Simulation summary

* Al2O3 on cation-terminated In0.5Ga0.5As(001), O atom (bonded to 3 Al at 1.78 to 1.83 Å; 2.5 Å from the defect's centre; 2.5 Å into the amorphous Al2O3 from the interface) at an O vacancy (charge 0; 3.3 Å into the amorphous Al2O3 from the interface) in a stack: r2SCAN ΔSCF on HSE06 geometries (remark: atoms' shifts narrowly missed their lab check; one small model of the interface; the alloy is an ordered stand-in) defect-induced shift in the O 1s binding energy of the same atom -0.12 eV
* gaseous WO(NH2)2, name: diamidooxotungsten: ωB97M-V without VV10//ωB97X-D3(BJ) magnitude of the dipole moment 3.78 D
* gas-phase dissociation Mo(cod)(CO)⁻ → Mo(cod)⁻ + CO, cod: 1,5-cyclooctadiene: ωB97M-V//ωB97X-D3(BJ) (remark: not checked against measurements; a ground state's spin is unsure; spin-contaminated) ΔE of dissociation at 0 K 1.78 eV
* gaseous MnO2⁺, triplet, cation of: manganese dioxide: ωB97X-D3(BJ) (remark: a ground state's spin is unsure) r(Mn-O) (center to ligand) 1.518 Å, angle subtended at Mn by two O atoms 123 deg
* gas-phase dissociative ionization e⁻ + TiCl4(OMe2) → TiCl3(OMe2)⁺ + Cl + 2 e⁻: PBE0-D3(BJ)//ωB97X-D3(BJ) (remark: not checked against measurements) thermochemical onset at 0 K 10.25 eV
* amorphous SiO<sub>2</sub> with 4.1 OH/nm², reaction O-H* + Hf(NMe2)4 → O-Hf(NMe2)3* + HNMe2 (Hf(NMe2)4 = tetrakis(dimethylamido)hafnium) at a full inhibitor layer of dichlorodimethylsilane (bound by SiMe2Cl2 + H* → SiC2H6Cl* + HCl; 2.8 per nm²), 1.45 nm² cell, gas at 10 Pa: transition-state theory on r2SCAN+rVV10 (remark: not checked against measurements; from a constrained structure, not a true saddle; one patch of a glass that a learned potential made; the slab has a lower form; with estimated vibrations) lg(r<sub>net</sub> / s⁻¹) per site, competing pathways excluded, T = 150 °C 0.3, lg(r<sub>net</sub> / s⁻¹) per site, competing pathways excluded, T = 250 °C -0.8, lg(r<sub>net</sub> / s⁻¹) per site, competing pathways excluded, T = 350 °C -1.5
* CH<sub>3</sub>C* → CH<sub>3</sub>* + C* on Si-terminated Mo<sub>3</sub>Si(110): harmonic transition-state theory on r2SCAN+rVV10//rev-vdW-DF2 (remark: the same calculation in rev-vdW-DF2 missed its lab check on barriers) log10 of the forward rate constant in s⁻¹ at 200 °C -6.9, log10 of the forward rate constant in s⁻¹ at 300 °C -3.5, log10 of the forward rate constant in s⁻¹ at 400 °C -1.0, log10 of the reverse rate coefficient in s⁻¹ per surface site at 300 °C, for unit coverages of the reacting species 2.1
* Al/Rh-terminated RhAl(110) with one Al atom 2.2 Å below the surface replaced by Sn: r2SCAN+rVV10 on rescaled rev-vdW-DF2 geometries (remark: the same calculation in rev-vdW-DF2 missed its lab check on pure metals) energy change on replacing one aluminum atom with tin (source: solid α-tin, sink: solid aluminum) 1.96 eV, seg. energy (ref. like site at depth 4.3 Å, negative favors this site) -0.26 eV
* hydroxylated monoclinic HfO2(-111), with 2.3 terminal OH and 2.3 bridging OH per nm², band of the bend of OH bonded to two Hf (the higher in wavenumber of 2 such; 2 modes per cell) at the reacting site before the step O-H* + Hf(OMe)4 → O-Hf(OMe)3* + MeOH, 1.3 nm² cell: rev-vdW-DF2 (remark: not checked against measurements) surface-normal component of the infrared intensity per cell 1.4 km/mol
* bare cobalt(0001), reaction HfCl4 → HfCl3* + Cl* at a full inhibitor layer of ethanol (bound by EtOH → C2H5O* + ½ H2; 5.4 per nm²), less one molecule per cell,, 1.47 nm² cell, gas at 10 Pa: transition-state theory on optB88-vdW//r2SCAN+rVV10 (remark: not checked against measurements; from a constrained structure, not a true saddle; the inhibitors move aside, over an unknown barrier; the product can fall back, so it assumes a further step that takes 1 s; the reference layer relaxed to a lower form; the top may be a constrained point on the way into the layer; with estimated vibrations) lg(r<sub>net</sub> / s⁻¹) per site, competing pathways excluded, T = 150 °C -0.8, lg(r<sub>net</sub> / s⁻¹) per site, competing pathways excluded, T = 250 °C -0.5, lg(r<sub>net</sub> / s⁻¹) per site, competing pathways excluded, T = 350 °C -1.2
* AlN(10-10), outermost Al atoms each bonded to one NH<sub>2</sub>, outermost N atoms each bonded to one H, reaction N-AlEt2* + H → N-AlEt* + C2H6 (ligand's removal by a hydrogen atom; following N-H* + AlEt3 → N-AlEt2* + C2H6; the grafted Al is bonded to one N and one NH2 of the surface), 0.93 nm² cell: r2SCAN+rVV10 change in activation energy on including ZPE, with the adsorbed state as the initial state 0.07 eV, ZPE correction to the transition state energy, referenced to the separated reactants 0.10 eV, change in zero-point energy on adsorption, before reaction 0.03 eV, zero-point vibrational energy (ZPVE) correction to the reaction energy between separated reactants and separated products 0.25 eV
* beta-Ga<sub>2</sub>O<sub>3</sub>, Cr<sub>Ga</sub>, charge +1, spin 1, on the Ga site with 6 O at a mean 2.00 Å, about Cs symmetry, nucleus: Ga with 6 O at 1.93 to 2.10 Å, 3.06 Å from the atom with the most spin, mean of 2 alike: PBEsol on HSE06 geometries ⁶⁹Ga quadrupole coupling constant 15.6 MHz, N↑ − N↓ in the atom's Voronoi cell 0.008 electrons
* CsCl-type ScAl(110) under a thin melt-quenched SiO2 layer, layer of 40 atoms per nm², mean of 2 samples, 128 Å² surface cell: DFT (r2SCAN) (remark: not checked against measurements; a learned potential made the layer; the bare face reconstructs in this cell) k∥-conserving fraction of electron reflection 0.67, probability of electron reflection into another band 0.19
* single Pt atom on freestanding GaSe monolayer with one Se vacancy in the top Se layer, where it lands from below: r2SCAN+rVV10 Bader effective charge of Pt, positive for electron loss -0.45 e, Hirshfeld spin population of Pt, N↑ − N↓ 0.00 Bohr magnetons, spin moment of the whole cell (N↑ − N↓) 0 Bohr magnetons, shortest platinum–gallium distance 2.34 Å, shortest platinum–selenium distance 2.40 Å
* C-doped InP (F-43m, 6.25% of P sites substituted, 1.2×10²¹ cm⁻³), periodic array of neutral dopants, at the undoped r2SCAN+rVV10 lattice, no spin-orbit coupling: DFT (r2SCAN) (remark: not checked against measurements) ΔE<sub>V</sub> on doping (host-core aligned) 0.079 eV, unfolded weight at the valence band edge E<sub>v</sub> 98 %, C-projected weight of the valence-band edge 5.2 %, doping-induced conduction band edge shift (aligned at the host cores) -0.118 eV, remaining spectral weight at the bottom of the conduction band 96 %, fraction of the conduction band edge state on carbon 4.1 %
* bare Ge(100) slab with p(2×2) dimer buckling, Cl atom (in ClMoO2; bonded to Mo) of the adsorbed product of the step MoO2Cl2 → MoO2Cl* + Cl*, coverage 0.78 per nm²: HSE06 ΔSCF on r2SCAN+rVV10 geometries (remark: its lab check passed, but had no case like this; the product may have lower forms; less sure, as electrons probably drifted into a level that the hole pulls down) Cl 2p3/2 core-level binding energy (CLBE, from the surface's pre-adsorption vacuum level, aligned to one measured peak) 203.47 eV
* monoclinic ZrO<sub>2</sub>, Ca<sub>Zr</sub>, net spin 0 μB at charge 0 and 1 μB at charge -1: hybrid DFT (HSE06) (remark: one charge is never the lowest (negative U)) E(0/−1) - E<sub>VBM</sub> 1.70 eV, E<sub>CBM</sub> - E(0/−1) 3.59 eV
* adsorbed P2 on Mo(110): rev-vdW-DF2 (remark: some starts fell apart, so it may be short-lived) q<sub>Bader</sub>(ads) -0.95 e, ΔΦ (after minus before adsorption) at one adsorbate per 1.12 nm² 0.16 eV, upper end of the adsorbate's harmonic vibrational spectrum 345 cm-1
* 4H-SiC, Mg<sub>Si</sub>, on the quasi-cubic site of Si, net spin 2 μB at charge 0 and 1 μB at charge -1: hybrid DFT (HSE06) E(0/−1) - E<sub>VBM</sub> 0.68 eV, E<sub>CBM</sub> - E(0/−1) 2.46 eV
* tBuNH2 adsorbed on bare NiSi(010), in the setting Pnma, whose b is the shortest axis, coverage 0.89 per nm², intact: r2SCAN+rVV10 (remark: the thin slab distorts; the surface is metastable, as it has a lower form) length of the shortest adsorbate-to-surface N-Si bond 1.93 Å, largest change in C-N bond length on adsorption 0.045 Å, largest change in N-H bond length on adsorption 0.013 Å, largest change in C-H bond length on adsorption 0.011 Å
* amorphous In-Ga-Zn oxide (In:Ga:Zn = 1:3:2), O atom (bonded to 1 Ga and 3 Zn at 1.87 to 2.08 Å), defect-free, quenched sample 3: LAK on r2SCAN geometries (remark: such values missed their lab check; a learned potential made the glass) ¹⁷O quadrupolar coupling constant C_Q 2.60 MHz
* amorphous SiOCN (hydrogen content 11 at.%, cell composition Si<sub>40</sub>O<sub>40</sub>N<sub>18</sub>C<sub>10</sub>H<sub>14</sub>), one NH3 molecule, at one cell's lowest site, centred 2.4 Å from the nearest atom of the undisturbed glass, closest contact H to O 2.04 Å: PBE0-D3(BJ) on r2SCAN+rVV10 geometries (remark: not checked against measurements; the glass is a bond-switching model) binding energy of the dissolved species in the host (free gas as zero, negative if bound) -0.82 eV
* gas-phase dissociative electron attachment e⁻ + nacnac → CH3NCCHC(CH3)NCH3 + CH3⁻, parent molecule: the neutral radical of the N,N'-dimethyl-2,4-pentanediiminato ligand: ωB97M-V//ωB97X-D3(BJ) (remark: not checked against measurements) thermochemical onset at 0 K 1.66 eV
* one Cu atom on free-standing pristine monolayer 1H-WSe<sub>2</sub>, at 2% biaxial tension: HSE06+rVV10 on r2SCAN+rVV10 geometries (remark: not checked against measurements) penetration barrier through the sheet from the landing site 1.66 eV
* polar Pca2₁ phase of ZrO<sub>2</sub> with 6.25 cat.% Si, (001) film at -3% biaxial strain, one quasi-random Zr30Si2O64 cell, lowest unconstrained path found for polarization reversal in 32 formula units: r2SCAN+rVV10 V<sub>TS</sub> per cation 32.52 Å3, calculated electronic band gap (at the transition state) 4.23 eV
* gas-phase reaction Si(OCH3)3(CH2CH2CH3) + SiH(OSiH3)3 → SiH(OCH3)2(CH2CH2CH3) + Si(OCH3)(OSiH3)3, second reactant: a molecular model of a hydride; surface modeled: silica: PBE0-D3(BJ)//ωB97X-D3(BJ) (remark: not checked against measurements) reaction enthalpy ΔH<sub>r</sub> (298 K) 0.5 kJ/mol
* P21/c Hf<sub>0.5</sub>Zr<sub>0.5</sub>O<sub>2</sub> with 6.25% of the cations replaced by Ba and 12.5% by Ta, stress-free, one quasi-random Hf13Zr13Ta4Ba2O64 cell: r2SCAN+rVV10 (remark: the monoclinic phase is strongly distorted) tr(ε^S)/3 (static, relative) 21.3, smallest principal value of ε<sub>r</sub>^S (static) 16.8, middle eigenvalue of the static dielectric tensor at fixed strain 22.2, greatest principal value of the static relative permittivity tensor at zero strain change 24.7
* reaction Ru(CH3)Cp(CO)2(g) + 8 O2(g) → Ru(s) + 6 CO2(g) + 2 CO(g) + 4 H2O(g): rev-vdW-DF2 (remark: this method missed its lab check, putting depositions too far uphill) ΔE<sub>rxn</sub> (electronic) -31.95 eV, Gibbs free energy of reaction at 200 °C and 1 bar partial pressure of each gas -33.63 eV, Gibbs free energy of reaction at 300 °C and 1 bar partial pressure of each gas -34.01 eV, Gibbs free energy of reaction at 400 °C and 1 bar partial pressure of each gas -34.39 eV
* In5 Y3 [Cmcm], r2SCAN structure, axes b < a < c: DFT-PBEsol a-axis ρ₀λ figure of merit in the constant-mean-free-path approximation 20.9 ×10⁻¹⁶ Ω m², ρ₀λ product along b (constant mean free path approximation) 30.3 ×10⁻¹⁶ Ω m², ρλ along the c axis at constant λ 20.9 ×10⁻¹⁶ Ω m², constant-mean-free-path ρλ (harmonic mean over the three principal axes) 23.3 ×10⁻¹⁶ Ω m²
* amorphous TiO<sub>2</sub> with 4.1 OH/nm², reaction O-H* + Ti(NMe2)4 → O-Ti(NMe2)3* + HNMe2 (Ti(NMe2)4 = tetrakis(dimethylamido)titanium) at a full inhibitor layer of aniline (bound by aniline + OH* → C6H6N* + H2O; 2.7 per nm²), 1.46 nm² cell: r2SCAN+rVV10 (remark: not checked against measurements; one patch of a glass that a learned potential made; the top may be a constrained point on the way into the layer) transition-state energy relative to the separated reactants -0.75 eV, surface reaction barrier starting from the adsorbed state 0.38 eV
* intermediate in the aqueous oxidation of the Si-Si bond of SiH2(SiH3)-SiH3 (a cluster model of silicon) by ClO⁻, 3 further explicit waters, etchant at 1 mol/L, multistep oxidation; at this point: adduct: ωB97M-V/SMD//B3LYP-D4 Wiberg bond order between the central Si and the leaving Si 0.98, IAO partial charge of the central Si 0.36 e, q<sub>IAO</sub>(leaving Si) 0.35 e, Wiberg bond index (WBI) for the new Si-O bond 0.29
* an isolated pair of neutral Li and Lu atoms, lowest electronic state found, relative to the separate atoms: scalar-relativistic MP2 (remark: not checked against measurements) V(r = 0.125 Å) 9026.0 eV, V(r = 0.15 Å) 6461.0 eV, V(r = 0.2 Å) 3581.3 eV, V(r = 0.25 Å) 2160.4 eV, V(r = 0.3 Å) 1399.5 eV, V(r = 0.35 Å) 953.4 eV